Calculated properties

Al3As2Sb [P63mc], (10-10) surface, 3.6 Å film
functional: HSE12s
calculated direct gap Eg,dir: 2.509 eV

AgCu₅Pt₄ [P4/mmm], (101)-oriented surface, d_slab = 5.4 Å
functional: hybrid DFT (HSE06)
remark: doubtful: it includes the strain energy of another functional's geometry
surface energy σ: 1.71 J m⁻²

Hf2MoN3 [P-6m2], neutral Hf-on-Mo antisite, 48-atom cell, from the pure elements
functional: DFT (r2SCAN)
remark: doubtful
E_form: -4.58 eV

Ga5As4Sb [I-4m2]
functional: DFT (r2SCAN)
average electron effective mass: 0.04 m0

BrCaO [C2/m], isolated sheet, layer number N = 1
functional: HSE06+D3
ionization energy: 8.29 eV

Mg3Zn2Cd4Se9 [Cm]
functional: DFT (PBEsol)
volume per atom: 26.1 Å³ per atom

PdAu3In2 [C2/m], (100) surface, 11.9 Å film
functional: DFT (PBEsol)
surface energy σ: 1.12 J m⁻²

HfMoZr [I4mm], (100)-oriented surface, d_slab = 5.0 Å
functional: DFT (PBEsol)
calculated band gap: 0.00 eV

AlIn₄PSb₄ [Imm2], (010)-oriented surface, d_slab = 11.2 Å
functional: DFT (r2SCAN)
ionization energy: 4.69 eV

Pd₃Se₄Y [Pm-3n], neutral Pd vacancy (VPd), 32-atom host supercell, chemical potentials taken from the elemental phases
functional: DFT (PBEsol)
E_form: 0.40 eV

AlSiP3 [Pnma], (001) surface, 9.1 Å film
functional: hybrid DFT (HSE06)
surface energy σ: 0.74 J m⁻²

C₂Mn₃PtV₂ [Cm]
functional: DFT (PBEsol)
bulk modulus K: 272 GPa

RbLiPdF6 [P312], neutral F vacancy, 27-atom cell, from the pure elements
functional: SevenNet-0 (machine-learned potential)
E_form: 2.01 eV

CaCu₄Zn₄ [I4/m], (101)-oriented surface, d_slab = 7.6 Å
functional: r2SCAN+D3(BJ)
calculated band gap: 0.00 eV

InPt₂Sc, (110) surface slab, approximately 9 Å thick, with Ga on the outermost In sites
functional: hybrid DFT (HSE06)
work function Φ: 4.11 eV

Ag2TeI4 [I4/m], (100) surface, 12.0 Å film
functional: DFT (LDA)
ionization energy: 6.18 eV

AlCu, (010) surface slab, film thickness ~8 Å, plane indexed on the ordered lattice
functional: hybrid DFT (HSE06)
calculated band gap: 0.00 eV

AgCaSi₂Zn [I-4m2], neutral Ag vacancy (VAg), supercell size: 25 atoms
functional: DFT (r2SCAN)
average displacement of first-nearest-neighbor atoms away from the defect site: -0.098 Å
max. displacement of host atoms: 0.102 Å

MoS₄V, isolated sheet
functional: r2SCAN+SOC
work function Φ: 6.13 eV

Sc2PdAg [P4/mmm], (110) surface, 9.4 Å film
functional: DFT (r2SCAN)
surface energy σ: 1.23 J m⁻²

CrO₄Pd [Cmmm], (010)-oriented surface, d_slab = 9.5 Å
functional: DFT (r2SCAN)
work function Φ: 6.53 eV

Al₄CdIr₄Mg₃Rh₄ [P-43m]
functional: LAK
remark: doubtful: it includes the strain energy of another functional's geometry
MgIrRhAl–CdIrRhAl mixing energy (F-43m endmembers as reference): 5.124 meV atom⁻¹

WTiSiGe3 [C2], neutral Ge vacancy (next to 7 Ge, 2 Si, 2 Ti and 3 W), 36-atom cell
functional: hybrid DFT (HSE06)
D(E) averaged from about 0.4 eV below to about 0.4 eV above EF: 0.284 states/eV per atom

MnRhSnTi [F-43m], neutral Sn vacancy (VSn), 32-atom host supercell, chemical potentials taken from the elemental phases
functional: DFT (r2SCAN)
remark: doubtful: it includes the strain energy of another functional's geometry
E_form: 2.75 eV